Ga+Ta co-substituted ZrO₂ with the tetragonal P42/nmc structure (cation-site fractions: 12.5% Ga, 12.5% Ta), σ = 0, single SQS configuration, Zr₂₄Ga₄Ta₄O₆₄; PBEsol (remark: not checked against measurements; the tetragonal cell is distorted, and is tetragonal only on average); average ion-clamped dielectric constant ε_∞: 5.50
tetragonal (P42/nmc) HfO2 with Lu on 3.12% of the cation sites and Ta on 3.12% of the cation sites, stress-free, one quasi-random Hf30LuTaO64 cell; PBEsol (remark: not checked against measurements; the cell is held, and may deform if free); average ion-clamped dielectric constant ε_∞: 5.18
P42/nmc ZrO₂ containing 6.25 cation% Ge and non-compensating O vacancies on 1.56% of the O sublattice, σ = 0, single SQS configuration, Zr₃₀Ge₂O₆₃; PBEsol (remark: not checked against measurements); average ion-clamped dielectric constant ε_∞: 5.60
Pca2₁ HfO₂ with 18.8% Sc on cation sites, compensated by vacancies on 4.69% of O sites, σ = 0, single SQS configuration, Hf₂₆Sc₆O₆₁; HSE06 (remark: not checked against measurements; the polar phase is strongly distorted; a more distorted form of the stress-free polar phase is lower); average ion-clamped dielectric constant ε_∞: 4.31
La+Nb co-substituted ZrO₂ with the tetragonal P42/nmc structure (cation-site fractions: 12.5% La, 12.5% Nb), σ = 0, single SQS configuration, Zr₂₄La₄Nb₄O₆₄; LDA (remark: not checked against measurements); average ion-clamped dielectric constant ε_∞: 5.63
tetragonal (P42/nmc) HfO2 with Si on 3.12% of the cation sites and Ti on 3.12% of the cation sites, stress-free, one quasi-random Hf30SiTiO64 cell; PBEsol (remark: not checked against measurements; the tetragonal cell is distorted, and is tetragonal only on average); average ion-clamped dielectric constant ε_∞: 5.15
P42/nmc-phase Hf₀.₅Zr₀.₅O₂ whose cation sites are 3.12% Mg and whose O sites are 1.56% vacant, the vacancies compensating the dopant, epitaxially strained to the (111) plane of the polar phase at -2% biaxial strain, in its own lowest-energy orientation, single Zr₁₆Hf₁₅MgO₆₃ SQS; LDA (remark: not checked against measurements; the tetragonal cell is distorted, and is tetragonal only on average); average ion-clamped dielectric constant ε_∞: 5.26
In-Ta co-doped m-Hf₀.₅Zr₀.₅O₂ (P21/c), 6.25 cat% In and 6.25 cat% Ta, σ = 0, single SQS configuration, Hf₁₄Zr₁₄In₂Ta₂O₆₄; r2SCAN+rVV10 (remark: not checked against measurements); average ion-clamped dielectric constant ε_∞: 4.77
monoclinic (P21/c) HfO₂ where Gd and Sc occupy 6.25% and 6.25% of the cation sites and compensating vacancies occupy 3.12% of the O sites, σ = 0, single SQS configuration, Hf₂₈Gd₂Sc₂O₆₂; PBEsol (remark: not checked against measurements); average ion-clamped dielectric constant ε_∞: 4.84
6.25 cat.% Al + 6.25 cat.% Ga co-doped tetragonal Hf₀.₅Zr₀.₅O₂ (P42/nmc) with compensating O vacancies on 3.12% of O sites, σ = 0, single SQS configuration, Hf₁₄Zr₁₄Al₂Ga₂O₆₂; LDA (remark: not checked against measurements; the tetragonal cell is distorted, and is tetragonal only on average); average ion-clamped dielectric constant ε_∞: 5.08
Sc-Ta co-doped m-ZrO₂ (P21/c), 12.5 cat% Sc and 12.5 cat% Ta, σ = 0, single SQS configuration, Zr₂₄Sc₄Ta₄O₆₄; r2SCAN (remark: not checked against measurements); average ion-clamped dielectric constant ε_∞: 4.90
polar orthorhombic (Pca21) Hf0.5Zr0.5O2 with Gd on 6.25% of the cation sites, Ga on 6.25% of the cation sites and compensating vacancies on 3.12% of the O sites, stress-free, one quasi-random Hf14Zr14Gd2Ga2O62 cell; LDA (remark: not checked against measurements); average ion-clamped dielectric constant ε_∞: 5.19